DFT results

zinc-blende AlAs in F-43m, F on As's site, charge +2, F relaxed off the site
functional: r²SCAN
fluorine–aluminum separation (2 closest Al atoms neighbouring F or its initial position): 1.91 angstrom
F–Al bond-stretching force constant k (2 closest Al among the neighbours of F and of its original site): 2.3 eV/Å²
distance r(F–Al) to the 3rd–4th nearest Al (counting atoms neighbouring F or its initial position): 3.68 angstrom
k_stretch(F–Al) for the 3rd–4th closest Al to F among those adjacent to it or to its initial site: -0.2 eV/Å²